Relaxed structures from a DFT study of SiH3Cl adsorbed on Si-terminated NiSi2(111) precovered with 9.5 Cl per nm²

They can include metastable forms and reference structures, such as a clean host or a free molecule. Learned potentials proposed many of the starting structures, and made any amorphous part.

A slab (Cl12H3Ni36Si73), relaxed in rev-vdW-DF2 with the first 54 atoms held:
124
Lattice="11.5344 0 0 -5.7672 9.9891 0 0 0 30" pbc="T T F"
Si 0 2.22 6
Si 3.845 2.22 6
Si 7.69 2.22 6
Si -1.922 5.55 6
Si 1.922 5.55 6
Si 5.767 5.55 6
Si -3.845 8.879 6
Si 0 8.879 6
Si 3.845 8.879 6
Ni 1.922 1.11 6.785
Ni 5.767 1.11 6.785
Ni 9.612 1.11 6.785
Ni 0 4.44 6.785
Ni 3.845 4.44 6.785
Ni 7.69 4.44 6.785
Ni -1.922 7.769 6.785
Ni 1.922 7.769 6.785
Ni 5.767 7.769 6.785
Si 0 0 7.57
Si 3.845 0 7.57
Si 7.69 0 7.57
Si -1.922 3.33 7.57
Si 1.922 3.33 7.57
Si 5.767 3.33 7.57
Si -3.845 6.659 7.57
Si 0 6.659 7.57
Si 3.845 6.659 7.57
Si 1.922 1.11 9.139
Si 5.767 1.11 9.139
Si 9.612 1.11 9.139
Si 0 4.44 9.139
Si 3.845 4.44 9.139
Si 7.69 4.44 9.139
Si -1.922 7.769 9.139
Si 1.922 7.769 9.139
Si 5.767 7.769 9.139
Ni 0 0 9.924
Ni 3.845 0 9.924
Ni 7.69 0 9.924
Ni -1.922 3.33 9.924
Ni 1.922 3.33 9.924
Ni 5.767 3.33 9.924
Ni -3.845 6.659 9.924
Ni 0 6.659 9.924
Ni 3.845 6.659 9.924
Si 0 2.22 10.709
Si 3.845 2.22 10.709
Si 7.69 2.22 10.709
Si -1.922 5.55 10.709
Si 1.922 5.55 10.709
Si 5.767 5.55 10.709
Si -3.845 8.879 10.709
Si 0 8.879 10.709
Si 3.845 8.879 10.709
Si 0.025 0.002 12.292
Si -1.911 3.312 12.29
Si 1.946 3.332 12.27
Si 5.781 3.305 12.278
Si -3.821 6.634 12.31
Si 0.03 6.644 12.308
Si 3.892 6.644 12.287
Si -1.893 9.987 12.289
Si 1.951 9.987 12.294
Ni 0.024 2.222 13.03
Ni 3.845 2.212 13.02
Ni 7.695 2.208 13.036
Ni 1.981 5.549 13.004
Ni 0.035 8.891 13.045
Ni 3.88 8.879 13.04
Ni -1.903 5.509 13.074
Ni 5.797 5.5 13.067
Ni -3.823 8.886 13.058
Si 9.626 1.126 13.823
Si 5.786 7.729 13.774
Si -1.883 7.758 13.755
Si 1.956 7.763 13.837
Si 1.941 1.117 13.891
Si 5.764 1.13 13.905
Si 0.069 4.433 13.861
Si 3.879 4.404 13.941
Si 7.714 4.395 13.936
Si 0.086 2.21 15.44
Si 3.796 2.198 15.408
Si 2.041 5.567 15.381
Si 7.689 2.191 15.48
Si 5.809 5.414 15.53
Si -1.777 5.497 15.535
Si -3.795 8.813 15.496
Si 3.889 8.848 15.488
Si 0.085 8.892 15.503
Ni -1.824 7.729 15.975
Ni 5.803 7.668 15.994
Ni 9.647 1.102 16.054
Ni 0.198 4.444 16.132
Ni 1.991 7.753 16.104
Ni 1.932 0.976 16.173
Ni 5.741 1.134 16.181
Ni 7.869 4.411 16.213
Ni 3.855 4.36 16.282
Si -3.746 6.688 16.858
Si -1.835 9.867 16.938
Si 5.715 9.857 16.892
Si 7.72 0.003 17.001
Si -1.662 3.27 16.965
Si 3.906 6.627 16.992
Si 0.087 6.664 16.958
Si 5.202 2.94 17.615
Si 1.953 4.004 17.597
Cl 1.816 1.954 18.234
Cl 7.043 3.888 18.273
Cl -3.777 6.891 18.915
Cl -1.466 3.225 19.039
Cl 4.262 6.75 19.023
Cl -0.3 6.846 18.979
Cl -1.928 9.615 18.986
Cl 5.573 9.723 18.956
Cl 7.712 0.06 19.078
Cl 4.655 2.668 19.614
Cl 1.894 4.694 19.55
H 7.584 3.032 21.398
H -2.635 5.093 21.484
Cl 6.056 5.441 21.957
Si 7.792 4.321 22.109
H 8.067 4.086 23.551

A slab (Cl12H3Ni36Si73), relaxed in rev-vdW-DF2 with the first 54 atoms held:
124
Lattice="11.5344 0 0 -5.7672 9.9891 0 0 0 30" pbc="T T F"
Si 0 2.22 6
Si 3.845 2.22 6
Si 7.69 2.22 6
Si -1.922 5.55 6
Si 1.922 5.55 6
Si 5.767 5.55 6
Si -3.845 8.879 6
Si 0 8.879 6
Si 3.845 8.879 6
Ni 1.922 1.11 6.785
Ni 5.767 1.11 6.785
Ni 9.612 1.11 6.785
Ni 0 4.44 6.785
Ni 3.845 4.44 6.785
Ni 7.69 4.44 6.785
Ni -1.922 7.769 6.785
Ni 1.922 7.769 6.785
Ni 5.767 7.769 6.785
Si 0 0 7.57
Si 3.845 0 7.57
Si 7.69 0 7.57
Si -1.922 3.33 7.57
Si 1.922 3.33 7.57
Si 5.767 3.33 7.57
Si -3.845 6.659 7.57
Si 0 6.659 7.57
Si 3.845 6.659 7.57
Si 1.922 1.11 9.139
Si 5.767 1.11 9.139
Si 9.612 1.11 9.139
Si 0 4.44 9.139
Si 3.845 4.44 9.139
Si 7.69 4.44 9.139
Si -1.922 7.769 9.139
Si 1.922 7.769 9.139
Si 5.767 7.769 9.139
Ni 0 0 9.924
Ni 3.845 0 9.924
Ni 7.69 0 9.924
Ni -1.922 3.33 9.924
Ni 1.922 3.33 9.924
Ni 5.767 3.33 9.924
Ni -3.845 6.659 9.924
Ni 0 6.659 9.924
Ni 3.845 6.659 9.924
Si 0 2.22 10.709
Si 3.845 2.22 10.709
Si 7.69 2.22 10.709
Si -1.922 5.55 10.709
Si 1.922 5.55 10.709
Si 5.767 5.55 10.709
Si -3.845 8.879 10.709
Si 0 8.879 10.709
Si 3.845 8.879 10.709
Si 0.025 0.002 12.292
Si -1.911 3.313 12.29
Si 1.946 3.332 12.27
Si 5.78 3.305 12.278
Si -3.822 6.634 12.31
Si 0.03 6.644 12.308
Si 3.892 6.644 12.287
Si -1.893 9.987 12.289
Si 1.95 9.987 12.294
Ni 0.025 2.223 13.03
Ni 3.845 2.212 13.02
Ni 7.695 2.209 13.035
Ni 1.981 5.549 13.004
Ni 0.035 8.891 13.046
Ni 3.881 8.88 13.04
Ni -1.903 5.509 13.074
Ni 5.796 5.499 13.066
Ni -3.823 8.886 13.058
Si 9.626 1.127 13.821
Si 5.786 7.729 13.773
Si -1.884 7.758 13.756
Si 1.956 7.762 13.838
Si 1.941 1.117 13.889
Si 5.765 1.13 13.904
Si 0.069 4.434 13.863
Si 3.878 4.404 13.942
Si 7.714 4.396 13.937
Si 0.085 2.212 15.44
Si 3.796 2.198 15.408
Si 2.041 5.567 15.381
Si 7.688 2.193 15.479
Si 5.808 5.413 15.53
Si -1.778 5.497 15.537
Si -3.795 8.811 15.496
Si 3.889 8.848 15.486
Si 0.086 8.891 15.504
Ni -1.823 7.728 15.976
Ni 5.803 7.666 15.993
Ni 9.646 1.105 16.051
Ni 0.198 4.445 16.134
Ni 1.994 7.753 16.104
Ni 1.932 0.976 16.169
Ni 5.742 1.135 16.179
Ni 7.867 4.413 16.214
Ni 3.854 4.36 16.284
Si -3.747 6.688 16.864
Si -1.834 9.869 16.936
Si 5.714 9.858 16.88
Si 7.721 0.003 16.999
Si -1.663 3.272 16.971
Si 3.908 6.626 16.997
Si 0.088 6.666 16.958
Si 5.208 2.941 17.61
Si 1.951 4.002 17.597
Cl 1.813 1.95 18.233
Cl 7.042 3.89 18.276
Cl -3.771 6.896 18.92
Cl 5.566 9.717 18.939
Cl -1.475 3.23 19.045
Cl 4.26 6.747 19.033
Cl -0.29 6.858 18.979
Cl -1.933 9.618 18.981
Cl 7.714 0.057 19.074
Cl 4.657 2.668 19.611
Cl 1.887 4.688 19.555
H 0.454 1.836 21.245
H 2.783 2.034 21.966
Cl -4.059 9.326 22.035
Si 1.472 1.387 22.232
H 1.018 1.668 23.619

A slab (Cl12H3Ni36Si73), relaxed in rev-vdW-DF2 with the first 54 atoms held:
124
Lattice="11.5344 0 0 -5.7672 9.9891 0 0 0 30" pbc="T T F"
Si 0 2.22 6
Si 3.845 2.22 6
Si 7.69 2.22 6
Si -1.922 5.55 6
Si 1.922 5.55 6
Si 5.767 5.55 6
Si -3.845 8.879 6
Si 0 8.879 6
Si 3.845 8.879 6
Ni 1.922 1.11 6.785
Ni 5.767 1.11 6.785
Ni 9.612 1.11 6.785
Ni 0 4.44 6.785
Ni 3.845 4.44 6.785
Ni 7.69 4.44 6.785
Ni -1.922 7.769 6.785
Ni 1.922 7.769 6.785
Ni 5.767 7.769 6.785
Si 0 0 7.57
Si 3.845 0 7.57
Si 7.69 0 7.57
Si -1.922 3.33 7.57
Si 1.922 3.33 7.57
Si 5.767 3.33 7.57
Si -3.845 6.659 7.57
Si 0 6.659 7.57
Si 3.845 6.659 7.57
Si 1.922 1.11 9.139
Si 5.767 1.11 9.139
Si 9.612 1.11 9.139
Si 0 4.44 9.139
Si 3.845 4.44 9.139
Si 7.69 4.44 9.139
Si -1.922 7.769 9.139
Si 1.922 7.769 9.139
Si 5.767 7.769 9.139
Ni 0 0 9.924
Ni 3.845 0 9.924
Ni 7.69 0 9.924
Ni -1.922 3.33 9.924
Ni 1.922 3.33 9.924
Ni 5.767 3.33 9.924
Ni -3.845 6.659 9.924
Ni 0 6.659 9.924
Ni 3.845 6.659 9.924
Si 0 2.22 10.709
Si 3.845 2.22 10.709
Si 7.69 2.22 10.709
Si -1.922 5.55 10.709
Si 1.922 5.55 10.709
Si 5.767 5.55 10.709
Si -3.845 8.879 10.709
Si 0 8.879 10.709
Si 3.845 8.879 10.709
Si 0.026 0.002 12.292
Si -1.911 3.312 12.29
Si 1.946 3.332 12.27
Si 5.781 3.305 12.279
Si -3.822 6.634 12.31
Si 0.029 6.643 12.308
Si 3.893 6.644 12.287
Si -1.893 9.987 12.289
Si 1.951 9.986 12.294
Ni 0.024 2.223 13.03
Ni 3.845 2.212 13.02
Ni 7.695 2.207 13.036
Ni 1.981 5.55 13.004
Ni 0.035 8.89 13.045
Ni 3.882 8.879 13.04
Ni -1.903 5.508 13.074
Ni 5.797 5.499 13.066
Ni -3.823 8.886 13.058
Si 9.627 1.126 13.823
Si 5.787 7.728 13.776
Si -1.884 7.758 13.756
Si 1.957 7.763 13.837
Si 1.94 1.116 13.89
Si 5.764 1.129 13.903
Si 0.069 4.434 13.861
Si 3.879 4.405 13.94
Si 7.714 4.395 13.936
Si 0.085 2.212 15.44
Si 3.795 2.198 15.408
Si 2.042 5.569 15.38
Si 7.689 2.19 15.48
Si 5.809 5.413 15.53
Si -1.779 5.495 15.536
Si -3.795 8.812 15.496
Si 3.891 8.848 15.487
Si 0.085 8.89 15.504
Ni -1.824 7.727 15.976
Ni 5.804 7.667 15.998
Ni 9.649 1.103 16.055
Ni 0.199 4.447 16.131
Ni 1.994 7.755 16.103
Ni 1.931 0.975 16.172
Ni 5.74 1.132 16.178
Ni 7.866 4.41 16.213
Ni 3.855 4.361 16.282
Si -3.746 6.685 16.862
Si -1.836 9.867 16.936
Si 5.715 9.856 16.893
Si 7.72 0.004 17.001
Si -1.661 3.273 16.969
Si 3.907 6.627 16.995
Si 0.089 6.667 16.956
Si 5.207 2.941 17.605
Si 1.952 4.004 17.597
Cl 1.81 1.954 18.231
Cl 7.043 3.879 18.275
Cl -3.76 6.879 18.922
Cl -1.473 3.241 19.038
Cl 4.255 6.753 19.033
Cl -0.282 6.861 18.978
Cl -1.933 9.615 18.984
Cl 5.571 9.726 18.957
Cl 7.711 0.073 19.075
Cl 4.644 2.661 19.603
Cl 1.889 4.689 19.553
H 6.176 5.405 21.168
Cl 7.723 3.053 21.894
Si 6.329 4.515 22.349
H 5.04 3.853 22.678
H 6.835 5.282 23.517

A slab (Cl12H3Ni36Si73), relaxed in rev-vdW-DF2 with the first 54 atoms held:
124
Lattice="11.5344 0 0 -5.7672 9.9891 0 0 0 30" pbc="T T F"
Si 0 2.22 6
Si 3.845 2.22 6
Si 7.69 2.22 6
Si -1.922 5.55 6
Si 1.922 5.55 6
Si 5.767 5.55 6
Si -3.845 8.879 6
Si 0 8.879 6
Si 3.845 8.879 6
Ni 1.922 1.11 6.785
Ni 5.767 1.11 6.785
Ni 9.612 1.11 6.785
Ni 0 4.44 6.785
Ni 3.845 4.44 6.785
Ni 7.69 4.44 6.785
Ni -1.922 7.769 6.785
Ni 1.922 7.769 6.785
Ni 5.767 7.769 6.785
Si 0 0 7.57
Si 3.845 0 7.57
Si 7.69 0 7.57
Si -1.922 3.33 7.57
Si 1.922 3.33 7.57
Si 5.767 3.33 7.57
Si -3.845 6.659 7.57
Si 0 6.659 7.57
Si 3.845 6.659 7.57
Si 1.922 1.11 9.139
Si 5.767 1.11 9.139
Si 9.612 1.11 9.139
Si 0 4.44 9.139
Si 3.845 4.44 9.139
Si 7.69 4.44 9.139
Si -1.922 7.769 9.139
Si 1.922 7.769 9.139
Si 5.767 7.769 9.139
Ni 0 0 9.924
Ni 3.845 0 9.924
Ni 7.69 0 9.924
Ni -1.922 3.33 9.924
Ni 1.922 3.33 9.924
Ni 5.767 3.33 9.924
Ni -3.845 6.659 9.924
Ni 0 6.659 9.924
Ni 3.845 6.659 9.924
Si 0 2.22 10.709
Si 3.845 2.22 10.709
Si 7.69 2.22 10.709
Si -1.922 5.55 10.709
Si 1.922 5.55 10.709
Si 5.767 5.55 10.709
Si -3.845 8.879 10.709
Si 0 8.879 10.709
Si 3.845 8.879 10.709
Si 0.025 0.002 12.292
Si -1.91 3.313 12.29
Si 1.946 3.332 12.27
Si 5.781 3.305 12.278
Si -3.821 6.634 12.31
Si 0.03 6.644 12.308
Si 3.892 6.644 12.287
Si -1.893 9.987 12.289
Si 1.951 9.987 12.294
Ni 0.025 2.223 13.03
Ni 3.845 2.212 13.02
Ni 7.695 2.208 13.036
Ni 1.981 5.549 13.004
Ni 0.036 8.89 13.046
Ni 3.881 8.879 13.04
Ni -1.903 5.509 13.073
Ni 5.797 5.5 13.066
Ni -3.823 8.886 13.058
Si 9.627 1.126 13.823
Si 5.787 7.729 13.774
Si -1.883 7.759 13.755
Si 1.957 7.763 13.84
Si 1.941 1.117 13.89
Si 5.765 1.13 13.905
Si 0.069 4.433 13.86
Si 3.879 4.404 13.941
Si 7.714 4.395 13.935
Si 0.086 2.211 15.44
Si 3.796 2.198 15.408
Si 2.043 5.567 15.381
Si 7.689 2.192 15.48
Si 5.809 5.414 15.529
Si -1.776 5.497 15.534
Si -3.795 8.813 15.495
Si 3.89 8.848 15.488
Si 0.087 8.891 15.505
Ni -1.823 7.729 15.975
Ni 5.803 7.668 15.995
Ni 9.648 1.103 16.054
Ni 0.199 4.445 16.131
Ni 1.995 7.753 16.107
Ni 1.932 0.976 16.173
Ni 5.742 1.134 16.181
Ni 7.869 4.412 16.211
Ni 3.856 4.36 16.282
Si -3.746 6.688 16.856
Si -1.835 9.868 16.937
Si 5.715 9.857 16.892
Si 7.721 0.004 17.002
Si -1.661 3.272 16.967
Si 3.91 6.625 16.999
Si 0.088 6.665 16.958
Si 5.2 2.939 17.613
Si 1.952 4.004 17.596
Cl 1.815 1.954 18.233
Cl 7.044 3.885 18.271
Cl -3.766 6.893 18.914
Cl -1.47 3.232 19.041
Cl 4.271 6.742 19.033
Cl -0.298 6.85 18.978
Cl -1.926 9.618 18.985
Cl 5.569 9.725 18.955
Cl 7.712 0.064 19.076
Cl 1.89 4.695 19.547
Cl 4.652 2.67 19.613
H 7.617 3.018 21.427
H 6.365 5.118 21.385
H -2.733 5.151 21.568
Si 7.558 4.417 21.93
Cl 7.404 4.367 23.991

A slab (Cl12H3Ni36Si73), relaxed in rev-vdW-DF2 with the first 54 atoms held:
124
Lattice="11.5344 0 0 -5.7672 9.9891 0 0 0 30" pbc="T T F"
Si 0 2.22 6
Si 3.845 2.22 6
Si 7.69 2.22 6
Si -1.922 5.55 6
Si 1.922 5.55 6
Si 5.767 5.55 6
Si -3.845 8.879 6
Si 0 8.879 6
Si 3.845 8.879 6
Ni 1.922 1.11 6.785
Ni 5.767 1.11 6.785
Ni 9.612 1.11 6.785
Ni 0 4.44 6.785
Ni 3.845 4.44 6.785
Ni 7.69 4.44 6.785
Ni -1.922 7.769 6.785
Ni 1.922 7.769 6.785
Ni 5.767 7.769 6.785
Si 0 0 7.57
Si 3.845 0 7.57
Si 7.69 0 7.57
Si -1.922 3.33 7.57
Si 1.922 3.33 7.57
Si 5.767 3.33 7.57
Si -3.845 6.659 7.57
Si 0 6.659 7.57
Si 3.845 6.659 7.57
Si 1.922 1.11 9.139
Si 5.767 1.11 9.139
Si 9.612 1.11 9.139
Si 0 4.44 9.139
Si 3.845 4.44 9.139
Si 7.69 4.44 9.139
Si -1.922 7.769 9.139
Si 1.922 7.769 9.139
Si 5.767 7.769 9.139
Ni 0 0 9.924
Ni 3.845 0 9.924
Ni 7.69 0 9.924
Ni -1.922 3.33 9.924
Ni 1.922 3.33 9.924
Ni 5.767 3.33 9.924
Ni -3.845 6.659 9.924
Ni 0 6.659 9.924
Ni 3.845 6.659 9.924
Si 0 2.22 10.709
Si 3.845 2.22 10.709
Si 7.69 2.22 10.709
Si -1.922 5.55 10.709
Si 1.922 5.55 10.709
Si 5.767 5.55 10.709
Si -3.845 8.879 10.709
Si 0 8.879 10.709
Si 3.845 8.879 10.709
Si 3.867 0.003 12.278
Si -1.899 3.309 12.306
Si 1.958 3.305 12.293
Si 5.807 3.31 12.269
Si 0.023 6.647 12.308
Si 3.885 6.638 12.294
Si -3.813 6.661 12.29
Si -5.732 9.967 12.297
Si 1.941 9.952 12.284
Ni 0.046 2.183 13.045
Ni 3.896 2.223 13.024
Ni 7.711 2.167 13.002
Ni 5.815 5.528 13.03
Ni 3.885 8.847 13.038
Ni -3.802 8.881 13.043
Ni 1.976 5.525 13.06
Ni -1.915 5.551 13.069
Ni -0.004 8.877 13.057
Si 9.644 1.082 13.837
Si 0.024 4.413 13.758
Si 5.827 7.747 13.826
Si 1.93 7.774 13.779
Si 1.998 1.104 13.907
Si 5.779 1.095 13.944
Si 3.903 4.42 13.893
Si 7.705 4.381 13.86
Si -1.912 7.769 13.935
Si 7.732 2.105 15.376
Si 3.939 2.274 15.414
Si 5.803 5.482 15.441
Si 0.056 2.14 15.505
Si -1.95 5.451 15.525
Si 1.928 5.539 15.496
Si -3.781 8.898 15.489
Si -0.049 8.909 15.518
Si 3.884 8.853 15.487
Ni 0.004 4.374 15.978
Ni 1.905 7.788 15.998
Ni 9.651 1.054 16.104
Ni 7.687 4.264 16.13
Ni 5.832 7.742 16.059
Ni 2.047 1.124 16.185
Ni 3.813 4.5 16.177
Ni -1.939 7.629 16.212
Ni 5.787 1.138 16.284
Si 1.857 3.32 16.944
Si 0.071 6.558 16.865
Si 3.836 6.774 16.902
Si -1.872 3.25 16.961
Si 7.604 6.459 16.965
Si 1.951 9.944 17.01
Si -5.697 9.963 17
Si 3.881 0.682 17.615
Si 6.427 2.966 17.599
Cl 4.721 4.109 18.235
Cl -1.989 8.603 18.274
Cl 0.253 6.473 18.925
Cl -1.517 3.485 18.983
Cl 1.696 3.518 18.993
Cl 7.473 6.319 19.036
Cl 3.817 6.964 18.967
Cl 1.88 9.581 19.049
Cl -5.637 9.946 19.072
Cl 3.926 1.293 19.613
Cl 7.057 2.677 19.552
H -0.659 8.611 21.378
H -1.739 6.421 21.52
Cl -3.512 8.682 21.932
Si -1.655 7.783 22.111
H -1.313 7.707 23.555
